DFT results

At the a mean-field microkinetic model on rev-vdW-DF2 (worse than guessing on published processes) level, thermal ALD of NbSi2 on Si-terminated NbSi2(10-12) using Nb(CH3)3Cl2, SiHCl3 and H2 in sequence (doses: 10 Pa for 2 s then 100 Pa for 10 s then 100 Pa for 10 s, with 5 s purges) (remark: this model missed its lab check; the model has no sink for the precursor's carbon, so any that stays limits growth; some by-products' volatility is assumed; saturation is unsure, as dense layers rebuild the surface; no growth of NbSi2, with solid C favoured; that may be false, as this functional puts deposition too far uphill; not yet steady) shows a net growth per cycle of niobium at a deposition temperature of 100 °C of 0.00 atoms/nm² and a net growth per cycle of silicon at a deposition temperature of 100 °C of -0.092 atoms/nm².